First-principles data

ωB97M-V/SMD//B3LYP-D4 run on third saddle point along the reaction coordinate for Si–O cleavage by NH₂O⁻ in water (SiO₂ modeled as a Si(OSiH₃)₂F-OSiH₃ cluster), 3 further explicit waters, etchant at 1 mol/L, associative path; at this point: Si-O breaks finished: Wiberg index of the scissile Si–O bond to the leaving group = 0.10, intrinsic atomic orbital partial charge on the central silicon atom = 1.87 e, IAO charge on the leaving O = -1.02 e
ωB97M-V/SMD//B3LYP-D4 run on first TS of the aqueous Si(OH)₃-OSiF₃ + H₃PO₄ reaction (Si-O bond breaking, cluster model of SiO₂), 3 further explicit waters, etchant at 1 mol/L, associative path; at this point: Si-O forms finished: Wiberg index of the scissile Si–O bond to the leaving group = 0.58, intrinsic atomic orbital partial charge on the central silicon atom = 1.91 e, IAO charge on the leaving O = -1.03 e, Wiberg bond index of the forming Si–O bond = 0.21
ωB97M-V/SMD//B3LYP-D4 run on fourth intermediate in the aqueous cleavage of the Si-O bond of SiF3-OSi(OH)3 (a cluster model of SiO2) by NH3, 3 further explicit waters, etchant at 1 mol/L, associative path; at this point: adduct finished: Wiberg index of the scissile Si–O bond to the leaving group = 0.35, intrinsic atomic orbital partial charge on the central silicon atom = 1.95 e, IAO charge on the leaving O = -0.86 e, Wiberg bond order of the new Si–N bond = 0.46
ωB97M-V/SMD//B3LYP-D4 run on first intermediate in the aqueous cleavage of the Si-O bond of Si(OH)2F-OH by H3PO4, 3 further explicit waters, etchant at 1 mol/L, associative path; at this point: adduct finished: Wiberg index of the scissile Si–O bond to the leaving group = 0.67, intrinsic atomic orbital partial charge on the central silicon atom = 1.93 e, IAO charge on the leaving O = -0.88 e
ωB97M-V/SMD//B3LYP-D4 run on the intermediate in the aqueous cleavage of the Si-O bond of Si(OH)-O at a corner of the cube Si8O12, whose other corners bear H (a cluster model of SiO2) by H3PO4, 3 further explicit waters, etchant at 1 mol/L, associative path; at this point: adduct finished: Wiberg index of the scissile Si–O bond to the leaving group = 0.58, intrinsic atomic orbital partial charge on the central silicon atom = 1.89 e, IAO charge on the leaving O = -1.02 e
ωB97M-V/SMD//B3LYP-D4 run on transition state in the aqueous cleavage of the Si-O bond of Si(CH3)3-OSiH3 (a cluster model of a low-k organosilicate) by water (helped by acetic acid), 3 further explicit waters, etchant at 1 mol/L, direct path with no adduct; at this point: Si-O forms, Si-O breaks and H transfer finished: Wiberg index of the scissile Si–O bond to the leaving group = 0.30, intrinsic atomic orbital partial charge on the central silicon atom = 1.50 e, IAO charge on the leaving O = -0.88 e, Wiberg bond index of the forming Si–O bond = 0.38
ωB97M-V/SMD//B3LYP-D4 run on third transition state in the aqueous cleavage of the Si-O bond of Si(OH)3-OSn(OH)3 (a cluster model of a silicate of Sn) by water (helped by H3PO4), 3 further explicit waters, etchant at 1 mol/L, associative path; at this point: H transfer finished: Wiberg index of the scissile Si–O bond to the leaving group = 0.57, intrinsic atomic orbital partial charge on the central silicon atom = 1.88 e, IAO charge on the leaving O = -0.84 e
ωB97M-V/SMD//B3LYP-D4 run on first transition state in the aqueous cleavage of the Si-O bond of Si(OH)-O at a corner of the prism Si6O9, on the edge between its two triangles, whose other corners bear H (a cluster model of SiO2) by water, 3 further explicit waters, in pure water, associative path; at this point: Si-O forms finished: Wiberg index of the scissile Si–O bond to the leaving group = 0.69, intrinsic atomic orbital partial charge on the central silicon atom = 1.91 e, IAO charge on the leaving O = -1.00 e, Wiberg bond index of the forming Si–O bond = 0.16
ωB97M-V/SMD//B3LYP-D4 run on the second intermediate in the aqueous cleavage of the Si-O bond of SiF3-OSO2OH (a cluster model of SiO2 in sulfuric acid) by H3PO4, 3 further explicit waters, etchant at 1 mol/L, associative path; at this point: adduct finished: Wiberg index of the scissile Si–O bond to the leaving group = 0.48, intrinsic atomic orbital partial charge on the central silicon atom = 1.95 e, IAO charge on the leaving O = -0.96 e
ωB97M-V/SMD//B3LYP-D4 run on intermediate in the aqueous cleavage of the Si-O bond of Si(OSiH3)2F-OSiH3 (a cluster model of SiO2) by HO2⁻ (keeping its O-O bond), 3 further explicit waters, etchant at 1 mol/L, associative path; at this point: adduct finished: Wiberg index of the scissile Si–O bond to the leaving group = 0.68, intrinsic atomic orbital partial charge on the central silicon atom = 1.89 e, IAO charge on the leaving O = -1.02 e
ωB97M-V/SMD//B3LYP-D4 run on first intermediate in the aqueous cleavage of the Si-O bond of Si(OSiH3)(OH)2-OSiH3 (a cluster model of SiO2) by acid hydrolysis with H3O⁺, 3 further explicit waters, etchant at 1 mol/L, associative path; at this point: adduct finished: Wiberg index of the scissile Si–O bond to the leaving group = 0.61, intrinsic atomic orbital partial charge on the central silicon atom = 1.89 e, IAO charge on the leaving O = -1.03 e
ωB97M-V/SMD//B3LYP-D4 run on intermediate in the aqueous cleavage of the Si-O bond of Si(OSiH3)2(CH3)-OSiH3 (a cluster model of a low-k organosilicate) by F⁻ with NH4⁺, 3 further explicit waters, etchant at 1 mol/L, its parts already together, associative path; at this point: adduct finished: Wiberg index of the scissile Si–O bond to the leaving group = 0.65, intrinsic atomic orbital partial charge on the central silicon atom = 1.78 e, IAO charge on the leaving O = -0.99 e, Wiberg bond order of the new Si–F bond = 0.38